formula & symmetry & theory & result \\
\hline
KInSiS4 & Cmcm & r2SCAN+rVV10 & m*_DOS (electrons) 0.44 m₀; NC (300 K) 7.3e+18 cm⁻³; energy offset of the second conduction band from the first 0.54 eV; hole effective mass mp* 1.7 m₀; hole density-of-states effective mass 5.4 m₀; Nv at 300 K 3.2e+20 cm⁻³ \\
MgGaAlTe4 & I-4 & r2SCAN+rVV10 & m*_DOS (electrons) 0.48 m₀; NC (300 K) 8.4e+18 cm⁻³; energy offset of the second conduction band from the first 0.72 eV; hole effective mass mp* 0.85 m₀; hole density-of-states effective mass 2.4 m₀; Nv at 300 K 9.5e+19 cm⁻³ \\
H₃OCdCl₃ & Pnma & r2SCAN+rVV10 & m*_DOS (electrons) 0.45 m₀; NC (300 K) 7.5e+18 cm⁻³; energy offset of the second conduction band from the first 0.43 eV; hole effective mass mp* 2.7 m₀; hole density-of-states effective mass 6.4 m₀; Nv at 300 K 4.1e+20 cm⁻³ \\
NbF5 & Pnma & r2SCAN+rVV10 & m*_DOS (electrons) 13 m₀; NC (300 K) 1.1e+21 cm⁻³; energy offset of the second conduction band from the first 0.00 eV; hole effective mass mp* 22 m₀; hole density-of-states effective mass 32 m₀; Nv at 300 K 4.6e+21 cm⁻³ \\
Cr₂Mg₂O₇ & C2/m & r2SCAN+U & m*_DOS (electrons) 2.4 m₀; NC (300 K) 9.5e+19 cm⁻³; energy offset of the next same-spin conduction band 0.04 eV; separation between the spin-up and spin-down conduction band minima 1.28 eV; hole effective mass mp* 4.8 m₀; hole density-of-states effective mass 4.7 m₀ \\
PaCu₆O₈Cl & Fm-3m & r²SCAN & m*_DOS (electrons) 7.2 m₀; NC (300 K) 4.8e+20 cm⁻³; energy offset of the next same-spin conduction band 0.06 eV; hole effective mass mp* 3.5 m₀; hole density-of-states effective mass 5.9 m₀; Nv at 300 K 3.6e+20 cm⁻³ \\
β-CrTl₄I₆ & - & r2SCAN+U+rVV10 & m*_DOS (electrons) 3.7 m₀; NC (300 K) 1.8e+20 cm⁻³; energy offset of the next same-spin conduction band 0.00 eV; hole effective mass mp* 10 m₀; hole density-of-states effective mass 7.2 m₀; Nv at 300 K 4.8e+20 cm⁻³ \\
CsTlB₂H₈ & R-3m & r²SCAN & m*_DOS (electrons) 2.3 m₀; NC (300 K) 8.5e+19 cm⁻³; energy offset of the second conduction band from the first 0.63 eV; hole effective mass mp* 2.6 m₀; hole density-of-states effective mass 7.9 m₀; Nv at 300 K 5.6e+20 cm⁻³ \\
PuPbK₂Se₄ & P2/m & r2SCAN+rVV10 & m*_DOS (electrons) 5.7 m₀; NC (300 K) 3.4e+20 cm⁻³; energy offset of the next same-spin conduction band 0.07 eV; hole effective mass mp* 1.1 m₀; hole density-of-states effective mass 1.4 m₀; Nv at 300 K 4.1e+19 cm⁻³ \\
CaTiP₂O₈ & C2/m & r²SCAN & m*_DOS (electrons) 6.4 m₀; NC (300 K) 4.1e+20 cm⁻³; energy offset of the second conduction band from the first 0.21 eV; hole effective mass mp* 3.3 m₀; hole density-of-states effective mass 7.0 m₀; Nv at 300 K 4.6e+20 cm⁻³ \\
C₉H₉N₃O₄ & P-1 & r2SCAN+rVV10 & m*_DOS (electrons) 6.1 m₀; NC (300 K) 3.8e+20 cm⁻³; energy offset of the second conduction band from the first 0.23 eV; hole density-of-states effective mass 19 m₀; Nv at 300 K 2e+21 cm⁻³; VB1–VB2 splitting 0.14 eV \\
CrGeVO₆ & P4₂nm & r2SCAN+U & m*_DOS (electrons) 9.5 m₀; NC (300 K) 7.3e+20 cm⁻³; energy offset of the next same-spin conduction band 0.00 eV; hole effective mass mp* 5.0 m₀; hole density-of-states effective mass 7.6 m₀; Nv at 300 K 5.2e+20 cm⁻³ \\
NaGeAs₃ & P2₁/m & r2SCAN+rVV10 & m*_DOS (electrons) 0.31 m₀; NC (300 K) 4.4e+18 cm⁻³; energy offset of the second conduction band from the first 0.18 eV; hole effective mass mp* 0.46 m₀; hole density-of-states effective mass 1.9 m₀; Nv at 300 K 6.5e+19 cm⁻³ \\
TaZrO₄ & I4₁md & r²SCAN & m*_DOS (electrons) 4.8 m₀; NC (300 K) 2.6e+20 cm⁻³; energy offset of the next same-spin conduction band 0.06 eV; hole effective mass mp* 2.0 m₀; hole density-of-states effective mass 4.4 m₀; Nv at 300 K 2.3e+20 cm⁻³ \\
C₂₀H₂₂Cl₂CuN₂O₂ & P-1 & r2SCAN+rVV10 & m*_DOS (electrons) 8.1 m₀; NC (300 K) 5.8e+20 cm⁻³; energy offset of the next same-spin conduction band 0.52 eV; separation between the spin-up and spin-down conduction band minima 0.55 eV; hole effective mass mp* 6.0 m₀; hole density-of-states effective mass 3.4 m₀ \\
tetragonal zircon VBiO₄ & I4₁/amd & r²SCAN & m*_DOS (electrons) 6.4 m₀; NC (300 K) 4e+20 cm⁻³; energy offset of the second conduction band from the first 0.34 eV; hole effective mass mp* 0.88 m₀; hole density-of-states effective mass 1.7 m₀; Nv at 300 K 5.5e+19 cm⁻³ \\
IrTi₃Sr₄O₁₂ & P4/m & r²SCAN & m*_DOS (electrons) 10 m₀; NC (300 K) 8.4e+20 cm⁻³; energy offset of the next same-spin conduction band 1.46 eV; hole effective mass mp* 3.0 m₀; hole density-of-states effective mass 9.1 m₀; Nv at 300 K 6.9e+20 cm⁻³ \\
NpSc₃Na₄S₈ & R-3m & r²SCAN & m*_DOS (electrons) 1.4 m₀; NC (300 K) 4e+19 cm⁻³; energy offset of the next same-spin conduction band 0.00 eV; hole effective mass mp* 1.2 m₀; hole density-of-states effective mass 2.8 m₀; Nv at 300 K 1.2e+20 cm⁻³ \\
CuAs₃O₈ & C2/m & r²SCAN & m*_DOS (electrons) 1.2 m₀; NC (300 K) 3.3e+19 cm⁻³; energy offset of the second conduction band from the first 1.95 eV; hole effective mass mp* 5.7 m₀; hole density-of-states effective mass 13 m₀; Nv at 300 K 1.1e+21 cm⁻³ \\
TbSm₂K₃Te₆ & C2/m & r2SCAN+rVV10 & m*_DOS (electrons) 1.3 m₀; NC (300 K) 3.8e+19 cm⁻³; energy offset of the second conduction band from the first 0.23 eV; hole effective mass mp* 0.52 m₀; hole density-of-states effective mass 1.0 m₀; Nv at 300 K 2.5e+19 cm⁻³ \\
ZrPdBa₂O₆ & Fm-3m & r²SCAN & m*_DOS (electrons) 3.9 m₀; NC (300 K) 1.9e+20 cm⁻³; energy offset of the second conduction band from the first 0.00 eV; hole effective mass mp* 3.6 m₀; hole density-of-states effective mass 13 m₀; Nv at 300 K 1.2e+21 cm⁻³ \\
C₁₃H₁₀Cl₂O₃ & P-1 & r2SCAN+rVV10 & m*_DOS (electrons) 8.0 m₀; NC (300 K) 5.6e+20 cm⁻³; energy offset of the second conduction band from the first 0.03 eV; hole effective mass mp* 5.3 m₀; hole density-of-states effective mass 6.8 m₀; Nv at 300 K 4.5e+20 cm⁻³ \\
MgK₂CsBr₅ & Immm & r2SCAN+rVV10 & m*_DOS (electrons) 0.37 m₀; NC (300 K) 5.7e+18 cm⁻³; energy offset of the second conduction band from the first 1.35 eV; hole effective mass mp* 2.0 m₀; hole density-of-states effective mass 7.4 m₀; Nv at 300 K 5.1e+20 cm⁻³ \\
KFe2Cl6 & P-1 & r2SCAN+U+rVV10 & m*_DOS (electrons) 25 m₀; NC (300 K) 3e+21 cm⁻³; energy offset of the next same-spin conduction band 0.00 eV; hole density-of-states effective mass 14 m₀; Nv at 300 K 1.3e+21 cm⁻³; energy offset ΔE to the next same-spin valence band 0.10 eV \\